Calculated properties

single N-for-O substitution in a low-density model of amorphous InGaZnO4 at 5.53 g/cm³, where the host O had one 1.98 Å bond to Zn and three bonds to In of 2.15, 2.40 and 2.40 Å / HSE06 (relaxed in HSE06) (remark: a learned potential made the glass; not checked against measurements, and a related check on crystals missed; one site in one model) / effective correlation energy U -0.62 eV
C substituting for Si close to the interface between SiO2 and 4H-SiC(1-100), 4-fold C-coordinated site in 4H-SiC, 5.5 Å away from interface 1 / DFT-r2SCAN (remark: one site in one model; the same calculation in HSE06 missed its lab check) / effective correlation energy U (charge 0) 3.98 eV